First-principles data

Q: What does harmonic transition-state theory on r2SCAN+rVV10//rev-vdW-DF2 give for the surface step MoF6* + H* → MoF5* + HF* on the (321) face of molybdenum (remark: the same calculation in rev-vdW-DF2 missed its lab check on barriers; only an estimate, as no saddle converged; a reactant or product has no intact minimum)?
A: The log10 kb (s⁻¹ per site, unit coverages) at 300 °C is 2.5.